First-principles data

CdGeI4 (C2/m)
functional: BEEF-vdW
calculated bandgap energy: 2.03 eV

trigonal MoSn3Se8 (P-3m1, no. 164)
functional: DFT-HSE06
calculated bandgap energy: 0.00 eV